Calculated properties

1. Ru2Al3 (I4/mmm, tetragonal), interstitial P (P_i) diffusion, P adjacent to 2 Al and 4 Ru at the highest saddle of the three-dimensional diffusion path, with host Al shifted out of lattice positions: DFT-r2SCAN energy ħω of the lower of the two P modes transverse to the diffusion path (frozen lattice) 55 meV, upper local-mode energy ħω_⊥ of phosphorus transverse to the path (frozen host) 71 meV
2. RhSi (Pnma), P trapped at a vacancy of Si, P next to 6 Rh and 2 Si: DFT-r2SCAN ħω_min of the three P normal modes (frozen host) 35 meV, P LVM energy (middle of 3 modes, fixed host) 40 meV, energy of the highest of the three local vibrational modes of P in a frozen host lattice 43 meV